Computed values

SnCo7O12 in R-3 was studied in PBE+U, where its total magnetic moment per atom equals 0.3 μB per atom.